Calculated properties

With PBE0-D3(BJ)/SMD//B3LYP-D4, we obtain for the reaction of the HF<sub>2</sub>⁻ anion with WO<sub>2</sub>(OH)–OWO<sub>2</sub>OH (model compound for WO<sub>3</sub>) that cleaves the W–O linkage in water (6 further explicit waters, etchant at 1 mol/L, a path on which the metal first binds the new group) (remark: this method missed its lab check; includes the metal's uptake of water; the metal may hold too few waters; forms with a further bridge, which can be much lower, were left out) a relative Gibbs energy of the pre-reactive complex (25 °C, separated reactants as zero) of -58.2 kJ mol⁻¹, a Gibbs free energy of the first transition state (W-F bond formation and H transfer) relative to the separated reactants at 25 °C of -42.0 kJ mol⁻¹, a relative free energy ΔG of IM1 at 25 °C (bond still intact, new ligand other than water at the metal centre, separated reactants taken as zero) of -69.9 kJ mol⁻¹, a ΔG<sub>TS2</sub> (W-F bond forming + H transfer, T = 25 °C, relative to the free reactants) of -52.5 kJ mol⁻¹, a Gibbs free energy change at 25 °C from the separated reactants to the second intermediate, with the bond intact and a new non-water ligand on the metal center of -88.7 kJ mol⁻¹ and a free energy of the third transition state (W-O bond breaking) with respect to the isolated reactants at 25 °C of -32.3 kJ mol⁻¹.
With ωB97M-V/C-PCM//B3LYP-D4, we obtain for the cleavage of the Si–Cl bond in the Si(SiH<sub>3</sub>)<sub>3</sub>–Cl cluster model of halogen-etched silicon by OH⁻ in aqueous solution (no further explicit waters, etchant at 1 mol/L, direct path with no adduct) (remark: this method missed its lab check; with so few waters the separated reactants lie too high, so the etchant seems too reactive) a relative Gibbs energy of the pre-reactive complex (25 °C, separated reactants as zero) of 21.5 kJ mol⁻¹ and a Gibbs energy ΔG of the post-reactive complex relative to the reactants at infinite separation (25 °C) of -172.1 kJ mol⁻¹.
Calculations on Al–N bond cleavage in Al(NH<sub>2</sub>)<sub>2</sub>(NH<sub>3</sub>)-NHAl(NH<sub>2</sub>)<sub>2</sub>(NH<sub>3</sub>) (a cluster model of AlN) by HF in aqueous solution (3 further explicit waters, etchant at 1 mol/L, a path on which the metal first binds the new group) with r2SCAN-D4/SMD//B3LYP-D4 (remark: this method missed its lab check; includes the metal's uptake of water; the metal may hold too few waters; forms with a further bridge, which can be much lower, were left out) yield a relative Gibbs energy of the pre-reactive complex (25 °C, separated reactants as zero) of -264.8 kJ mol⁻¹, a ΔG of TS1 for Al-F bond formation at 25 °C with respect to the separate reactants of -220.2 kJ mol⁻¹, a relative free energy of the pre-cleavage intermediate carrying a new non-aqua ligand on the metal (25 °C, sum of isolated reactants set to zero) of -269.5 kJ mol⁻¹, a Gibbs free energy of TS2 (Al–N bond cleavage) relative to the separated reactants at 25 °C of -223.1 kJ mol⁻¹ and a Gibbs energy ΔG of the post-reactive complex relative to the reactants at infinite separation (25 °C) of -284.0 kJ mol⁻¹.
With r2SCAN-D4/SMD//B3LYP-D4, we obtain for the wet-etch step in which aqueous F⁻ breaks the Ga-N bond of the GaN cluster model Ga(OH)F(H<sub>2</sub>O)-NHGa(OH)<sub>2</sub>(H<sub>2</sub>O) (3 further explicit waters, etchant at 1 mol/L, a path on which the metal first binds the new group) (remark: this method missed its lab check; includes the metal's uptake of water; the metal may hold too few waters; forms with a further bridge, which can be much lower, were left out) a relative Gibbs energy of the pre-reactive complex (25 °C, separated reactants as zero) of -4.4 kJ mol⁻¹, a ΔG of TS1 for Ga-F bond formation at 25 °C with respect to the separate reactants of 7.6 kJ mol⁻¹, a relative free energy of the pre-cleavage intermediate carrying a new non-aqua ligand on the metal (25 °C, sum of isolated reactants set to zero) of -16.8 kJ mol⁻¹, a Gibbs free energy of TS2 (Ga–N bond cleavage) relative to the separated reactants at 25 °C of 34.7 kJ mol⁻¹ and a Gibbs energy ΔG of the post-reactive complex relative to the reactants at infinite separation (25 °C) of -33.8 kJ mol⁻¹.
With PBE0-D3(BJ)/SMD//B3LYP-D4, we obtain for the aqueous cleavage of the Ga-N bond of Ga(OH)2(H2O)-NHGa(OH)2(H2O) (a cluster model of GaN) by H2O2 (keeping its O-O bond) (3 further explicit waters, etchant at 1 mol/L, a path on which the metal first binds the new group) (remark: this method missed its lab check; includes the metal's uptake of water; the metal may hold too few waters; forms with a further bridge, which can be much lower, were left out) a relative Gibbs energy of the pre-reactive complex (25 °C, separated reactants as zero) of -13.2 kJ mol⁻¹, a relative free energy of the pre-cleavage intermediate carrying a new non-aqua ligand on the metal (25 °C, sum of isolated reactants set to zero) of -4.8 kJ mol⁻¹ and a Gibbs energy ΔG of the post-reactive complex relative to the reactants at infinite separation (25 °C) of -11.0 kJ mol⁻¹.
With PBE0-D3(BJ)/SMD//B3LYP-D4, we obtain for the aqueous cleavage of the Ga-O bond of Ga(OH)2(H2O)-OIn(OH)2(H2O) (a cluster model of an oxide of In, Ga, Zn or Sn, such as IGZO or ITO) by HF with H3O⁺ (3 further explicit waters, etchant at 1 mol/L, its parts already together, a path on which the metal first binds the new group) (remark: this method missed its lab check; includes the metal's uptake of water; the metal may hold too few waters; forms with a further bridge, which can be much lower, were left out) a relative Gibbs energy of the pre-reactive complex (25 °C, separated reactants as zero) of -105.9 kJ mol⁻¹, a ΔG of TS1 for Ga-F bond formation at 25 °C with respect to the separate reactants of -73.1 kJ mol⁻¹, a relative free energy of the pre-cleavage intermediate carrying a new non-aqua ligand on the metal (25 °C, sum of isolated reactants set to zero) of -105.4 kJ mol⁻¹, a Gibbs free energy of TS2 (Ga–O bond cleavage) relative to the separated reactants at 25 °C of -70.9 kJ mol⁻¹ and a Gibbs energy ΔG of the post-reactive complex relative to the reactants at infinite separation (25 °C) of -98.9 kJ mol⁻¹.
With PBE0-D3(BJ)/SMD//B3LYP-D4, we obtain for the aqueous oxidation of the Si-Ge bond of Si(OH)2-Ge on an edge of a ten-atom cage cut from silicon and capped with H, as on a (100) face, with Si elsewhere (a cluster model of SiGe) by HO2⁻ (3 further explicit waters, etchant at 1 mol/L, multistep oxidation) (remark: this method missed its lab check) a relative Gibbs energy of the pre-reactive complex (25 °C, separated reactants as zero) of -26.8 kJ mol⁻¹, a ΔG of TS1 for Si-O bond formation at 25 °C with respect to the separate reactants of 23.4 kJ mol⁻¹, a G<sub>rel</sub> of the intermediate (adduct, 25 °C, separated reactants as reference) of -11.2 kJ mol⁻¹, a relative Gibbs energy of TS2 at 25 °C (forming Ge–O, breaking Si–Ge and O–O, transferring H, separated reactants = 0) of -2.0 kJ mol⁻¹ and a Gibbs energy ΔG of the post-reactive complex relative to the reactants at infinite separation (25 °C) of -439.7 kJ mol⁻¹.
With ωB97M-V/SMD//B3LYP-D4, we obtain for splitting of Si(CH<sub>3</sub>)(OH)<sub>2</sub>–OSiH<sub>3</sub> (a cluster mimicking low-k organosilica) at the Si–O bond by HF<sub>2</sub>⁻ under aqueous conditions (2 further explicit waters, etchant at 1 mol/L, associative path) (remark: this method missed its lab check) a relative Gibbs energy of the pre-reactive complex (25 °C, separated reactants as zero) of 11.7 kJ mol⁻¹, a ΔG of TS1 for Si-F bond formation at 25 °C with respect to the separate reactants of 54.7 kJ mol⁻¹, a G<sub>rel</sub> of the intermediate (adduct, 25 °C, separated reactants as reference) of 43.7 kJ mol⁻¹, a relative Gibbs energy of TS2 (Si-O cleavage and H transfer, 25 °C, separated reactants = 0) of 50.2 kJ mol⁻¹ and a Gibbs energy ΔG of the post-reactive complex relative to the reactants at infinite separation (25 °C) of 8.0 kJ mol⁻¹.
Calculations on the aqueous cleavage of the Si-Si bond of Si(OH)-Si at a corner of a ten-atom cage cut from silicon and capped with H, as on a (111) face (a cluster model of silicon) by water (helped by NH3) (3 further explicit waters, etchant at 1 mol/L, direct path with no adduct) with LC-ωPBE-D3(BJ)/SMD//B3LYP-D4 (remark: this method missed its lab check) yield a relative Gibbs energy of the pre-reactive complex (25 °C, separated reactants as zero) of 15.8 kJ mol⁻¹, a Gibbs free energy of TS1 (Si–O formation, Si–Si cleavage and H transfer) relative to the separated reactants at 25 °C of 65.3 kJ mol⁻¹, a G<sub>rel</sub> of the intermediate after bond scission and attachment of a new group to the center (25 °C, reference: separated reactants) of 55.4 kJ mol⁻¹, a free energy of the hydrogen-transfer transition state TS2 with respect to the isolated reactants at 25 °C of 68.0 kJ mol⁻¹ and a Gibbs energy ΔG of the post-reactive complex relative to the reactants at infinite separation (25 °C) of -46.7 kJ mol⁻¹.
Calculations on cleavage of Si-O in Si(CH<sub>2</sub>OH)(OH)<sub>2</sub>-OSiH<sub>3</sub>(aq) under acid hydrolysis by H<sub>3</sub>O⁺, cluster model of a low-k dielectric film or silane monolayer (3 further explicit waters, etchant at 1 mol/L, associative path) with ωB97M-V/SMD//B3LYP-D4 (remark: this method missed its lab check; probably too high, as the hydronium must stay beside the bond) yield a relative Gibbs energy of the pre-reactive complex (25 °C, separated reactants as zero) of 24.2 kJ mol⁻¹, a G<sub>rel</sub> of the intermediate (adduct, 25 °C, separated reactants as reference) of 79.9 kJ mol⁻¹ and a Gibbs energy ΔG of the post-reactive complex relative to the reactants at infinite separation (25 °C) of 48.2 kJ mol⁻¹.
Calculations on Si-Si scission by OH⁻(aq) (Si model cluster: SiH(SiH<sub>3</sub>)<sub>2</sub>-SiH<sub>3</sub>) (6 further explicit waters, etchant at 1 mol/L, associative path) with ωB97M-V/C-PCM//B3LYP-D4 (remark: this method missed its lab check) yield a relative Gibbs energy of the pre-reactive complex (25 °C, separated reactants as zero) of 35.1 kJ mol⁻¹, a ΔG of TS1 for Si-O bond formation at 25 °C with respect to the separate reactants of 48.1 kJ mol⁻¹, a ΔG of the first intermediate (adduct) vs. separated reactants at 25 °C of 29.9 kJ mol⁻¹, a free energy of the second transition state (Si–Si bond breaking) with respect to the isolated reactants at 25 °C of 63.0 kJ mol⁻¹, a G(INT2) − G(separated reactants) at 25 °C (bond broken, new group on the center) of 45.3 kJ mol⁻¹ and a ΔG(TS3, H transfer) vs. separated reactants at 25 °C of 46.4 kJ mol⁻¹.
Calculations on the aqueous HO<sub>2</sub>⁻ etch step that breaks the Si-O bond of the SiO<sub>2</sub> model cluster Si(OSiH<sub>3</sub>)<sub>3</sub>-OSiH<sub>3</sub> but not the etchant's O-O bond (3 further explicit waters, etchant at 1 mol/L, associative path) with ωB97M-V/C-PCM//B3LYP-D4 (remark: this method missed its lab check) yield a relative Gibbs energy of the pre-reactive complex (25 °C, separated reactants as zero) of 33.0 kJ mol⁻¹, a ΔG of TS1 for Si-O bond formation at 25 °C with respect to the separate reactants of 36.3 kJ mol⁻¹, a G<sub>rel</sub> of the intermediate (adduct, 25 °C, separated reactants as reference) of -0.4 kJ mol⁻¹, a relative Gibbs energy of TS2 (Si-O cleavage and H transfer, 25 °C, separated reactants = 0) of 51.9 kJ mol⁻¹ and a Gibbs energy ΔG of the post-reactive complex relative to the reactants at infinite separation (25 °C) of 19.2 kJ mol⁻¹.
With LC-ωPBE-D3(BJ)/SMD//B3LYP-D4, we obtain for the reaction of the OH⁻ anion with Al(OH)<sub>2</sub>(H<sub>2</sub>O)–AsH<sub>2</sub> (model compound for AlAs) that cleaves the Al–As linkage in water (3 further explicit waters, etchant at 1 mol/L, hydrolysis) (remark: this method missed its lab check; includes the metal's uptake of water; the metal may hold too few waters) a relative Gibbs energy of the pre-reactive complex (25 °C, separated reactants as zero) of -57.7 kJ mol⁻¹, a ΔG<sub>TS1</sub> vs. separate reactants (Al-As breaking, 25 °C) of -30.0 kJ mol⁻¹, a Gibbs energy of the intermediate with respect to the separated reactants at 25 °C, broken-bond species with no new non-water group on the metal of -47.0 kJ mol⁻¹ and a Gibbs energy ΔG of the post-reactive complex relative to the reactants at infinite separation (25 °C) of -122.3 kJ mol⁻¹.
With ωB97M-V/SMD//B3LYP-D4, we obtain for the aqueous cleavage of the Si-O bond of Si(OSiH3)2(SiH3)-OSiH3 (a cluster model of silicon's native oxide) by H3PO4 (3 further explicit waters, etchant at 1 mol/L, associative path) (remark: this method missed its lab check) a relative Gibbs energy of the pre-reactive complex (25 °C, separated reactants as zero) of 34.9 kJ mol⁻¹, a ΔG of TS1 for Si-O bond formation at 25 °C with respect to the separate reactants of 76.5 kJ mol⁻¹, a G<sub>rel</sub> of the intermediate (adduct, 25 °C, separated reactants as reference) of 75.8 kJ mol⁻¹ and a Gibbs energy ΔG of the post-reactive complex relative to the reactants at infinite separation (25 °C) of 37.5 kJ mol⁻¹.
Calculations on the aqueous cleavage of the Sn-O bond of Sn(CH3)2(OH)-OSn(OH)2CH3 (a cluster model of a tin-oxo resist) by acid hydrolysis with H3O⁺ (3 further explicit waters, etchant at 1 mol/L, hydrolysis) with r2SCAN-D4/SMD//B3LYP-D4 (remark: this method missed its lab check; includes the metal's uptake of water; the metal may hold too few waters; forms with a further bridge, which can be much lower, were left out) yield a relative Gibbs energy of the pre-reactive complex (25 °C, separated reactants as zero) of -33.3 kJ mol⁻¹ and a Gibbs energy ΔG of the post-reactive complex relative to the reactants at infinite separation (25 °C) of -29.2 kJ mol⁻¹.
Calculations on the aqueous cleavage of the Si-O bond of Si(OSiH3)2(OH)-OH (a cluster model of SiO2) by OH⁻ (3 further explicit waters, etchant at 1 mol/L, associative path) with LC-ωPBE-D3(BJ)/SMD//B3LYP-D4 (remark: this method missed its lab check) yield a relative Gibbs energy of the pre-reactive complex (25 °C, separated reactants as zero) of -8.6 kJ mol⁻¹, a Gibbs free energy of the first transition state (Si-O bond formation and H transfer) relative to the separated reactants at 25 °C of 50.7 kJ mol⁻¹, a G<sub>rel</sub> of the intermediate (adduct, 25 °C, separated reactants as reference) of 13.9 kJ mol⁻¹, a relative Gibbs energy of TS2 (Si-O cleavage and H transfer, 25 °C, separated reactants = 0) of 49.8 kJ mol⁻¹ and a Gibbs energy ΔG of the post-reactive complex relative to the reactants at infinite separation (25 °C) of -5.7 kJ mol⁻¹.
Calculations on silicon–oxygen bond rupture by F⁻ in water for the SiF<sub>3</sub>–OSn(OH)<sub>3</sub> cluster representing tin silicate (3 further explicit waters, etchant at 1 mol/L, associative path) with LC-ωPBE-D3(BJ)/SMD//B3LYP-D4 (remark: this method missed its lab check; includes the metal's uptake of water; the metal may hold too few waters; forms with a further bridge, which can be much lower, were left out) yield a relative Gibbs energy of the pre-reactive complex (25 °C, separated reactants as zero) of -39.4 kJ mol⁻¹, a ΔG of TS1 for Si-F bond formation at 25 °C with respect to the separate reactants of -26.0 kJ mol⁻¹, a ΔG of the first intermediate (adduct) vs. separated reactants at 25 °C of -46.5 kJ mol⁻¹, a Gibbs free energy of TS2 (2 H transfers) relative to the separated reactants at 25 °C of -23.9 kJ mol⁻¹, a relative Gibbs energy of the adduct INT2 (25 °C, separated reactants as zero) of -42.3 kJ mol⁻¹ and a ΔG‡ for Si-O bond formation via TS3 measured from the separated reactants at 25 °C of -25.6 kJ mol⁻¹.
With r2SCAN-D4/SMD//B3LYP-D4, we obtain for the Si(NH<sub>2</sub>)(OH)<sub>2</sub>-N(SiH<sub>3</sub>)<sub>2</sub> + NH<sub>4</sub>⁺/HF<sub>2</sub>⁻ reaction in water (Si–N cleavage, silicon nitride cluster model) (3 further explicit waters, etchant at 1 mol/L, its parts already together, associative path) (remark: this method missed its lab check) a relative Gibbs energy of the pre-reactive complex (25 °C, separated reactants as zero) of -7.8 kJ mol⁻¹, a ΔG of TS1 for Si-F bond formation at 25 °C with respect to the separate reactants of 16.2 kJ mol⁻¹, a ΔG of the first intermediate (adduct) vs. separated reactants at 25 °C of -27.3 kJ mol⁻¹, a Gibbs free energy of TS2 (Si–F bond formation) relative to the separated reactants at 25 °C of 6.4 kJ mol⁻¹, a relative Gibbs energy of the adduct INT2 (25 °C, separated reactants as zero) of -25.7 kJ mol⁻¹ and a ΔG(TS3, H transfer) vs. separated reactants at 25 °C of -10.7 kJ mol⁻¹.
Calculations on the aqueous oxidation of the Si-Si bond of SiH(OSiH3)(SiH3)-SiH3 (a cluster model of silicon's native oxide) by ClO⁻ (3 further explicit waters, etchant at 1 mol/L, one-step oxidation) with ωB97M-V/SMD//B3LYP-D4 (remark: this method missed its lab check) yield a relative Gibbs energy of the pre-reactive complex (25 °C, separated reactants as zero) of 32.7 kJ mol⁻¹, a Gibbs energy of the transition state relative to the separated reactants (2 Si-O bonds form, Si-Si breaks and O-Cl breaks, 25 °C) of 43.0 kJ/mol and a Gibbs energy ΔG of the post-reactive complex relative to the reactants at infinite separation (25 °C) of -470.8 kJ mol⁻¹.
Calculations on splitting of Si(OH)<sub>3</sub>–CH<sub>3</sub> (a cluster mimicking low-k organosilica) at the Si–C bond by HF<sub>2</sub>⁻ under aqueous conditions (no further explicit waters, etchant at 1 mol/L, associative path) with DLPNO-CCSD(T)/CBS//B3LYP-D4 plus ωB97M-V/SMD solvation (remark: this method missed its lab check; with so few waters the separated reactants lie too high, so the etchant seems too reactive) yield a relative Gibbs energy of the pre-reactive complex (25 °C, separated reactants as zero) of -5.2 kJ mol⁻¹, a ΔG of TS1 for Si-F bond formation at 25 °C with respect to the separate reactants of 53.6 kJ mol⁻¹, a G<sub>rel</sub> of the intermediate (adduct, 25 °C, separated reactants as reference) of 25.5 kJ mol⁻¹, a Gibbs energy at 25 °C of the second transition state, where the Si–C bond is cleaved and hydrogen is transferred, referenced to infinitely separated reactants of 138.5 kJ mol⁻¹ and a Gibbs energy ΔG of the post-reactive complex relative to the reactants at infinite separation (25 °C) of -121.8 kJ mol⁻¹.
Calculations on the aqueous cleavage of the Si-H bond of Si-H at a corner of a ten-atom cage cut from silicon and capped with H, as on a (111) face (a cluster model of silicon) by water (helped by H3PO4) (3 further explicit waters, etchant at 1 mol/L, associative path) with r2SCAN-D4/SMD//B3LYP-D4 (remark: this method missed its lab check) yield a relative Gibbs energy of the pre-reactive complex (25 °C, separated reactants as zero) of 24.9 kJ mol⁻¹, a G<sub>rel</sub> of the intermediate (adduct, 25 °C, separated reactants as reference) of 134.5 kJ mol⁻¹, a G(TS2) − G(separated reactants) for Si–H cleavage with 2 H transfers at 25 °C of 132.2 kJ mol⁻¹ and a Gibbs energy ΔG of the post-reactive complex relative to the reactants at infinite separation (25 °C) of -19.6 kJ mol⁻¹.
Calculations on the NH<sub>3</sub>-aided attack of water that breaks the Ge–Ge bond of the Ge cluster model GeH(GeH<sub>3</sub>)<sub>2</sub>-GeH<sub>3</sub> in the aqueous phase (3 further explicit waters, etchant at 1 mol/L, direct path with no adduct) with LC-ωPBE-D3(BJ)/SMD//B3LYP-D4 (remark: this method missed its lab check) yield a relative Gibbs energy of the pre-reactive complex (25 °C, separated reactants as zero) of 23.6 kJ mol⁻¹, a G<sub>rel</sub> of the intermediate after bond scission and attachment of a new group to the center (25 °C, reference: separated reactants) of 136.7 kJ mol⁻¹, a free energy of the hydrogen-transfer transition state TS2 with respect to the isolated reactants at 25 °C of 147.9 kJ mol⁻¹ and a Gibbs energy ΔG of the post-reactive complex relative to the reactants at infinite separation (25 °C) of 48.3 kJ mol⁻¹.
With LC-ωPBE-D3(BJ)/SMD//B3LYP-D4, we obtain for the aqueous cleavage of the Sn-O bond of Sn(OH)3-OSi(OH)3 (a cluster model of a silicate of Sn) by F⁻ (3 further explicit waters, etchant at 1 mol/L, a path on which the metal first binds the new group) (remark: this method missed its lab check; includes the metal's uptake of water; the metal may hold too few waters; forms with a further bridge, which can be much lower, were left out) a relative Gibbs energy of the pre-reactive complex (25 °C, separated reactants as zero) of -48.2 kJ mol⁻¹ and a Gibbs free energy of TS2 (2 H transfers) relative to the separated reactants at 25 °C of -30.5 kJ mol⁻¹.
With r2SCAN-D4/SMD//B3LYP-D4, we obtain for the oxidation by H<sub>2</sub>O<sub>2</sub>(aq) combined with F⁻ of the germanium-silicon bond in the Ge(SiH<sub>3</sub>)<sub>2</sub>(OH)-SiH<sub>3</sub> cluster used to model SiGe (3 further explicit waters, etchant at 1 mol/L, its parts already together, multistep oxidation) (remark: this method missed its lab check) a relative Gibbs energy of the pre-reactive complex (25 °C, separated reactants as zero) of 4.4 kJ mol⁻¹, a ΔG of TS1 for Si-F bond formation at 25 °C with respect to the separate reactants of 44.7 kJ mol⁻¹, an IM1 Gibbs energy minus the sum of the isolated reactant Gibbs energies (bond unbroken, T = 25 °C) of 13.6 kJ mol⁻¹, a G<sub>IM2</sub> − ΣG(isolated reactants) at 25 °C (bond-cleaved intermediate with the vacated site unoccupied) of 23.0 kJ mol⁻¹, an I3 Gibbs energy relative to the reactant asymptote, bond broken with nothing substituted in its place, 25 °C of 12.7 kJ mol⁻¹ and a ΔG<sub>TS4</sub> relative to the sum of the isolated reactants (Si-F scission, T = 25 °C) of 55.0 kJ mol⁻¹.
Calculations on the aqueous oxidation of the Si-Si bond of SiH2-SiH2 in the ring SiH2(SiH2)4 (a cluster model of amorphous silicon) by H2O2 (3 further explicit waters, etchant at 1 mol/L, multistep oxidation) with ωB97M-V/SMD//B3LYP-D4 (remark: this method missed its lab check) yield a relative Gibbs energy of the pre-reactive complex (25 °C, separated reactants as zero) of 26.7 kJ mol⁻¹, a G<sub>rel</sub> of the intermediate (adduct, 25 °C, separated reactants as reference) of 100.5 kJ mol⁻¹, a relative Gibbs energy of TS2 at 25 °C (forming Si-O, breaking Si-Si and O-O, transferring H, separated reactants = 0) of 131.7 kJ mol⁻¹ and a Gibbs energy ΔG of the post-reactive complex relative to the reactants at infinite separation (25 °C) of -464.7 kJ mol⁻¹.
With PBE0-D3(BJ)/SMD//B3LYP-D4, we obtain for Ga–P bond cleavage in Ga(OH)<sub>2</sub>(H<sub>2</sub>O)-PH<sub>2</sub> (a cluster model of GaP) by H<sub>3</sub>PO<sub>4</sub> in aqueous solution (1 further explicit water, etchant at 1 mol/L, a path on which the metal first binds the new group) (remark: this method missed its lab check; includes the metal's uptake of water; the metal may hold too few waters) a relative Gibbs energy of the pre-reactive complex (25 °C, separated reactants as zero) of -41.5 kJ mol⁻¹, a ΔG of TS1 for Ga-O bond formation at 25 °C with respect to the separate reactants of 0.0 kJ mol⁻¹, a relative free energy ΔG of IM1 at 25 °C (bond still intact, new ligand other than water at the metal centre, separated reactants taken as zero) of -48.2 kJ mol⁻¹, a Gibbs free energy of TS2 (2 H transfers) relative to the separated reactants at 25 °C of 2.5 kJ mol⁻¹, a Gibbs free energy change at 25 °C from the separated reactants to the second intermediate, with the bond intact and a new non-water ligand on the metal center of -32.9 kJ mol⁻¹ and a Gibbs energy ΔG of the post-reactive complex relative to the reactants at infinite separation (25 °C) of -39.5 kJ mol⁻¹.
Calculations on aqueous H<sub>2</sub>O<sub>2</sub> oxidation, with HCl participating, of the Ge–Si bond in a cluster mimicking SiGe (Ge(SiH<sub>3</sub>)<sub>2</sub>(OH)-SiH<sub>3</sub>) (3 further explicit waters, etchant at 1 mol/L, its parts already together, multistep oxidation) with ωB97M-V/SMD//B3LYP-D4 (remark: this method missed its lab check) yield a relative Gibbs energy of the pre-reactive complex (25 °C, separated reactants as zero) of 7.4 kJ mol⁻¹, a Gibbs free energy of the first transition state (Si-O bond formation and H transfer) relative to the separated reactants at 25 °C of 73.4 kJ mol⁻¹, an IM1 Gibbs energy minus the sum of the isolated reactant Gibbs energies (bond unbroken, T = 25 °C) of 61.9 kJ mol⁻¹, a Gibbs free energy of TS2 (Ge–Si bond cleavage) relative to the separated reactants at 25 °C of 81.9 kJ mol⁻¹, a G<sub>IM2</sub> − ΣG(isolated reactants) at 25 °C (bond-cleaved intermediate with the vacated site unoccupied) of 40.7 kJ mol⁻¹ and a Gibbs energy of the third transition state relative to the separated reactants (Ge-O forms, O-O breaks and 2 H transfers, 25 °C) of 81.6 kJ/mol.
Calculations on the aqueous cleavage of the Si-Ge bond of Si(OH)-Ge at a corner of a ten-atom cage cut from silicon and capped with H, as on a (111) face, with Si elsewhere (a cluster model of SiGe) by HF2⁻ (3 further explicit waters, etchant at 1 mol/L, associative path) with LC-ωPBE-D3(BJ)/SMD//B3LYP-D4 (remark: this method missed its lab check) yield a relative Gibbs energy of the pre-reactive complex (25 °C, separated reactants as zero) of 20.7 kJ mol⁻¹, a ΔG of TS1 for Si-F bond formation at 25 °C with respect to the separate reactants of 54.2 kJ mol⁻¹, a ΔG of the first intermediate (adduct) vs. separated reactants at 25 °C of 50.5 kJ mol⁻¹, a G(INT2) − G(separated reactants) at 25 °C (bond broken, new group on the center) of 61.4 kJ mol⁻¹, a ΔG(TS3, H transfer) vs. separated reactants at 25 °C of 68.3 kJ mol⁻¹ and a Gibbs energy ΔG of the post-reactive complex relative to the reactants at infinite separation (25 °C) of -26.4 kJ mol⁻¹.
Calculations on the aqueous cleavage of the Ge-O bond of Ge(GeH3)2(OH)-OGeH3 (a cluster model of germanium's native oxide) by HF with H3O⁺ (3 further explicit waters, etchant at 1 mol/L, its parts already together, direct path with no adduct) with PBE0-D3(BJ)/SMD//B3LYP-D4 (remark: this method missed its lab check) yield a relative Gibbs energy of the pre-reactive complex (25 °C, separated reactants as zero) of 2.1 kJ mol⁻¹, a ΔG(TS) vs. isolated reactants at 25 °C (Ge–F formation, Ge–O scission, 3 H transfers) of 24.2 kJ mol⁻¹ and a Gibbs energy ΔG of the post-reactive complex relative to the reactants at infinite separation (25 °C) of -3.3 kJ mol⁻¹.
With ωB97M-V/SMD//B3LYP-D4, we obtain for the wet-etch step in which aqueous HF<sub>2</sub>⁻ and NH<sub>4</sub>⁺ together break the Si-Ge bond of the SiGe model Si(GeH<sub>3</sub>)<sub>2</sub>(OH)-GeH<sub>3</sub> (3 further explicit waters, etchant at 1 mol/L, its parts already together, associative path) (remark: this method missed its lab check) a relative Gibbs energy of the pre-reactive complex (25 °C, separated reactants as zero) of 18.2 kJ mol⁻¹, a ΔG of TS1 for Si-F bond formation at 25 °C with respect to the separate reactants of 59.5 kJ mol⁻¹, a ΔG of the first intermediate (adduct) vs. separated reactants at 25 °C of 43.4 kJ mol⁻¹, a G(INT2) − G(separated reactants) at 25 °C (bond broken, new group on the center) of 46.3 kJ mol⁻¹, a G(TS3, 2 H transfers) − ΣG(isolated reactants) at 25 °C of 52.8 kJ mol⁻¹ and a Gibbs energy ΔG of the post-reactive complex relative to the reactants at infinite separation (25 °C) of -72.1 kJ mol⁻¹.
Calculations on the solution-phase Si-Si bond oxidation of SiH<sub>2</sub>(SiH<sub>3</sub>)-SiH<sub>3</sub> (Si cluster model, oxidizer: H<sub>2</sub>O<sub>2</sub>, solvent: water) (1 further explicit water, etchant at 1 mol/L, multistep oxidation) with ωB97M-V/SMD//B3LYP-D4 (remark: this method missed its lab check) yield a relative Gibbs energy of the pre-reactive complex (25 °C, separated reactants as zero) of 26.7 kJ mol⁻¹, a ΔG of TS1 for Si-O bond formation at 25 °C with respect to the separate reactants of 136.6 kJ mol⁻¹, a Gibbs energy change on forming the intermediate (bond not yet broken) from the isolated reactants at 25 °C of 132.0 kJ mol⁻¹, a relative Gibbs energy of TS2 at 25 °C (forming Si–O, breaking Si–Si and O–O, separated reactants = 0) of 137.1 kJ mol⁻¹ and a Gibbs energy ΔG of the post-reactive complex relative to the reactants at infinite separation (25 °C) of -465.6 kJ mol⁻¹.
Calculations on H3PO4-promoted Si–N hydrolysis of the silicon nitride model cluster SiF3-NHSi(OH)3 in water (explicit solvation by 3 further H2O, 1 mol dm⁻³ etchant, by an associative mechanism) with LC-ωPBE-D3(BJ)/SMD//B3LYP-D4 (remark: this method missed its lab check) yield a relative Gibbs energy of the pre-reactive complex (25 °C, separated reactants as zero) of 16.5 kJ mol⁻¹, a ΔG of TS1 for Si-O bond formation at 25 °C with respect to the separate reactants of 28.5 kJ mol⁻¹, a ΔG of the first intermediate (adduct) vs. separated reactants at 25 °C of 4.7 kJ mol⁻¹, a free energy of the hydrogen-transfer transition state TS2 with respect to the isolated reactants at 25 °C of 19.4 kJ mol⁻¹, a relative Gibbs energy of the adduct INT2 (25 °C, separated reactants as zero) of -15.4 kJ mol⁻¹ and a ΔG‡ for Si-O bond formation via TS3 measured from the separated reactants at 25 °C of -0.7 kJ mol⁻¹.